Task: estimate the r²SCAN result for the (010) surface of Mg2GaPN4 [Pmn21] (ending in 2 Mg over 2 N).
Answer: surface energy σ 1.57 J m⁻²

Q: What does r²SCAN give for the O6TeTl6 (11-20) surface [R-3, no. 148] (terminated by Tl over O)?
A: The outward relaxation of surface Tl atoms relative to the slab center is 0.74 angstrom.

Task: estimate the HSE result for a defect pair of a Sn vacancy and In on the Sn site (V_Sn–In_Sn) in alpha-OSn [P4/nmm, no. 129].
Answer: magnetic moment (q = -1) 0 μ_B and magnetic moment (q = -3) 0 μ_B

Task: estimate the r2SCAN with HSE06 band edges result for Mg on the Sc site (Mg_Sc) in Ba2O6SbSc [Fm-3m, no. 225] (remark: further charges may be stable).
Answer: acceptor ionization energy (0/-1) 0.67 eV and trap depth E_c − E_t (0/-1) 4.67 eV

Task: estimate the r2SCAN with HSE06 band edges result for a Cu vacancy (V_Cu) in Cu2Ga2S3Se [C2, no. 5] (under the most favorable growth conditions for the defect).
Answer: defect formation energy at mid-gap -0.22 eV

Q: What does r2SCAN with HSE06 band edges give for Mg on Y's site in monoclinic Y2O3 [C2/m] (site 4i at 0.47 0 0.19)?
A: The ZPL energy for electron capture by the 0 charge state is 4.59 eV, the structural relaxation energy after a defect of charge 0 captures an electron is 1.36 eV, the ⟨ħω⟩ (e⁻ capture, initial q = 0) is 53 meV, the lower bound on the Huang–Rhys factor S for electron capture in charge state 0 is 25.8, the classical NMP barrier (e⁻ capture, initial charge state 0) is 1.91 eV and the luminescence peak if a centre of charge 0 captures an electron radiatively is 3.23 eV.

Q: What does r²SCAN give for the BaC8 (001) surface [Fddd, no. 70] (terminated by 8 C over Ba)?
A: The E_vac − E_F is 3.55 eV.

Q: What does r2SCAN+U give for the (11-20) surface of KCoP3O9 [P-6c2] (ending in 2 O (out of 5 O) over half a plane of P2O4, O, P, 3 O (out of 5 O) and P)?
A: The occupied surface-state level above the bulk VBM is 0.21 eV, the depth of empty surface states below the conduction band minimum is 0.53 eV and the mean in-plane tensile surface stress is -0.2 N/m.

Task: estimate the r²SCAN result for the AuCuSn (101) surface [I4/mmm, no. 139] (terminated by half a plane of Cu over Sn).
Answer: mean in-plane tensile surface stress 0.5 N/m

Task: estimate the r2SCAN with HSE06 band edges result for Cr on the Zn site (Cr_Zn) in AsOYZn [P4/nmm, no. 129] (under the most favorable growth conditions for the defect) (remark: further charges may be stable).
Answer: defect formation energy at the valence band maximum (q = +1) 0.32 eV, defect formation energy at the valence band maximum (q = 0) 0.67 eV, defect formation energy at the valence band maximum (q = -1) 1.21 eV, defect formation energy at the valence band maximum (q = -2) 3.20 eV and defect formation energy at the valence band maximum (q = -3) 5.28 eV

Q: What does r2SCAN+rVV10 give for PSSe3Y [P-1, no. 2]?
A: The exfoliation energy is 14.4 meV/Å², the exfoliation energy is 54 meV/atom, the monolayer ionization potential is 6.31 eV and the E_vac − E_CBM (monolayer) is 4.49 eV.

Task: estimate the r2SCAN with HSE06 band edges result for a Cu vacancy (V_Cu) in CdCu2GeS2Se2 [Fmm2, no. 42].
Answer: acceptor ionization energy (0/-1) 0.05 eV and trap depth E_c − E_t (0/-1) 1.17 eV

Q: What does HSE give for C on the O site (C_O) in O3PdSe [P21/m, no. 11] (atomic position 2e: 0.29, 0.25, 0.94) (remark: further charges may be stable)?
A: The acceptor ionization energy (0/-1) is 1.88 eV and the trap depth E_c − E_t (0/-1) is 0.96 eV.

Q: What does r²SCAN give for a substitutionally disordered alloy of Nb3Si0.5Ga1.5 [P4/mbm, no. 127]?
A: The alloy mixing energy E_mix is -20.6 meV/atom, the mixing enthalpy interaction parameter is -0.275 eV per shared site, the ρ is 7.99 g/cm3 and the (V − V_Vegard)/V_Vegard is 0.0 %.

Q: What does r2SCAN with HSE06 band edges give for O on the Se site (O_Se) in Mo2RuSe4 [P-1, no. 2] (Wyckoff 2i, x = 0.28, y = 0.79, z = 0.78, growth conditions giving the defect its lowest formation energy)?
A: The defect formation energy at mid-gap is 1.06 eV.

Q: What does r²SCAN give for Zr interstitial migration in rutile O2Sn [P42/mnm, no. 136] (q=+4)?
A: The migration energy barrier along the [0 0 1] direction is 1.29 eV and the activation barrier for 3D migration (upper bound) is 1.88 eV.

Task: estimate the r2SCAN+rVV10 with HSE06 band edges result for Cr on the Mg site (Cr_Mg) in Hg2MgS3 [Imm2, no. 44].
Answer: emission FWHM at 300 K for electron capture in charge state +2 0.40 eV

Task: estimate the r2SCAN+U result for the K2Mn(SO4)2·2H2O (010) surface [P-1, no. 2] (terminated by H over O).
Answer: outward relaxation of surface H atoms relative to the slab center -0.41 angstrom

Q: What does DD-RSH-CAM give for a Ga antisite on the In site (Ga_In) in GaInO6Zn3 [R3m, no. 160] (remark: further charges may be stable)?
A: The trap level E_t − E_v (+2/0) is 0.59 eV and the trap depth E_c − E_t (+2/0) is 3.62 eV.

Q: What does HSE give for the Cl6Cs2KTb (100) surface [Fm-3m, no. 225] (terminated by half a plane of Cs over Cl, from the bulk band edges) (remark: 4f levels left out)?
A: The VBM depth below vacuum is 7.07 eV.

Q: What does r²SCAN give for the (110) surface of Bi12SiO20 [I23] (ending in Bi over 3 O, from the bulk band edges)?
A: The electron affinity χ is 2.74 eV.

Task: estimate the r2SCAN with HSE06 band edges result for the H interstitial (H_i) in Cu2HgS3SeSn [Cm, no. 8] (under the most favorable growth conditions for the defect).
Answer: defect formation energy at mid-gap 1.11 eV

Q: What does r2SCAN with HSE06 band edges give for an As vacancy (V_As) in AsCaFMgO4 [C2/c, no. 15]?
A: The trap level E_t − E_v (+3/+2) is 0.45 eV, the trap depth E_c − E_t (+3/+2) is 5.87 eV, the trap level E_t − E_v (+2/+1) is 2.17 eV, the trap depth E_c − E_t (+2/+1) is 4.14 eV, the trap level E_t − E_v (+1/0) is 3.00 eV and the donor ionization energy (+1/0) is 3.32 eV.

Task: estimate the HSE result for the H interstitial (H_i) in monoclinic F6Na3Sc.
Answer: trap level E_t − E_v (+1/-1) 6.56 eV and trap depth E_c − E_t (+1/-1) 2.77 eV

Task: estimate the r2SCAN+rVV10 result for the P4Sr3 (130) surface [Fdd2, no. 43] (terminated by P over 3 P).
Answer: occupied surface-state level above the bulk VBM 0.54 eV and mean in-plane tensile surface stress 0.8 N/m

Q: What does r²SCAN give for a neutral Ca vacancy in Ca2Ir3Al9 [Cmcm] (Ca-rich)?
A: The unrelaxed formation energy E_f is 2.98 eV and the variation of the total magnetic moment is 0.0 μ_B.

Q: What does r2SCAN with HSE06 band edges give for Cl on the O site (Cl_O) in LaO12Sb5 [R-3m, no. 166] (site multiplicity 18, Wyckoff letter h, frac. coords 0.13 0.87 0.72)?
A: The trap level E_t − E_v (+1/-1) is 3.45 eV and the trap depth E_c − E_t (+1/-1) is 1.25 eV.

Task: estimate the r2SCAN+rVV10 result for the chalcopyrite CdSb2Sn (101) surface (terminated by half a plane of Cd over Sb and Cd).
Answer: E_vac − E_F 4.04 eV

Q: What does r2SCAN with HSE06 band edges give for As on the P site (As_P) in HgP2 [Pna21, no. 33] (under growth conditions most conducive to the defect, on the 4a site at (0.01, 0.73, 0.15)) (remark: further charges may be stable)?
A: The defect formation energy at the valence band maximum (q = +2) is 0.35 eV and the defect formation energy at the valence band maximum (q = 0) is 0.18 eV.

Task: estimate the HSE result for Si on Al's site in La3BeAlS7 [P63] (remark: further charges may be stable).
Answer: trap level E_t − E_v (+1/-1) 1.78 eV and trap depth E_c − E_t (+1/-1) 1.23 eV

Task: estimate the HSE result for a random alloy of Al3.75Co0.25C3 [R-3m].
Answer: calculated VBM–CBM gap 0.91 eV

Task: estimate the r2SCAN+rVV10 result for the (0001) surface of W3MoSe4S4 [P-6m2] (ending in Se over W, from the bulk band edges).
Answer: VBM depth below vacuum 5.17 eV